Task: estimate the rev-vdW-DF2 result for Sn3S4Se2 in C2/m.
Answer: computed smallest direct gap 0.937 eV

Q: What does vdW-DF-cx give for hexagonal intermetallic Mg₃Ir₂CuIn₃ in P6̄2m, no. 189 (remark: doubtful)?
A: The density of states within about 0.2 eV of the Fermi level is 0.436 states/eV per atom.

Q: What does HSE give for a neutral vacant titanium site (site 5 of 5) in monoclinic ordered Zr₀.₂₅Ti₁.₇₅C in Pm, no. 6 (36 atoms per supercell, pure elements as reference) (remark: doubtful: it includes the strain energy of another functional's geometry)?
A: The formation energy is 4.7 eV.

Task: estimate the r²SCAN+rVV10+SOC result for a trigonal MgPb₂SSe₂(112̄0) slab in P3m1, no. 156 (t_film = 8.2 Å) (remark: doubtful: it includes the strain energy of another functional's geometry).
Answer: surface energy 0.4 J/m²

Task: estimate the GGA-PBEsol result for a hexagonal Zr₆GeBi₂(101̄0) slab in P6̄2m, no. 189 (t_film = 13.2 Å).
Answer: density of states within about 0.2 eV of the Fermi level 0.858 states/eV per atom

Q: What does GGA-PBEsol give for fluorine substituting for oxygen (site 1 of 3) in monoclinic Sr₂CoReO₆ (strontium cobalt rhenium oxide) in P2₁/c, no. 14 (1/24 substitution) (remark: not the ground state)?
A: The net spin moment of the cell is 7 μB and the largest spin moment on one atom is 2.227 μB.

Q: What does GGA-PBEsol give for an orthorhombic intermetallic CaGaAl₂(001) slab in Pnma, no. 62 (t_film = 16.9 Å)?
A: The work function is 3.8 eV.

Q: What does r²SCAN give for monoclinic intermetallic SrHg₂InBi in C2/m, no. 12?
A: The mean distance from Bi to its 7 nearest neighbours is 3.236 Å.

Q: What does HSE12 give for a monoclinic Ag₂SO₃(001) slab in P2₁/c, no. 14 (t_film = 14.1 Å)?
A: The computed smallest direct gap is 4.579 eV.
Measurements on bulk Ag2SO3 (P21/c) find an optical gap of 3.31 eV (powder, UV-vis diffuse reflectance).

Q: What does GGA-PBEsol give for the (101̄1) face of rhombohedral Co₂Sb₃ (cobalt antimonide) in R3̄c, no. 167 (t_film = 7.9 Å)?
A: The density of states within about 0.2 eV of the Fermi level is 0.917 states/eV per atom.

Task: estimate the TM result for Pd substituting for Cu in MgCu2SiS4 in Pmn21 (1 in 8).
Answer: net spin moment of the cell 1 μB and largest spin moment on one atom 0.443 μB

Q: What does DFT-LDA give for cadmium substituting for gallium in orthorhombic In₃GaN₂As₂ in Amm2, no. 38 (1/4 substitution)?
A: The density of states within about 0.4 eV of the Fermi level is 0.201 states/eV per atom.